Computed values

We ran r²SCAN on neutral V_Mg (site 1 of 2) in magnesium ruthenium iron oxide (Mg₂RuFeO₆) in R3 (supercell of 40 atoms) (remark: doubtful) and found that its mean radial displacement of the defect's first coordination shell (positive outward) is 0.102 Å and its displacement d_max of the most displaced host atom is 0.119 Å.

When neutral V_Se in β-InSe (supercell of 32 atoms) is calculated with r²SCAN+D3(BJ), the mean radial displacement of the defect's first coordination shell (positive outward) is -0.249 Å and the displacement d_max of the most displaced host atom is 0.253 Å.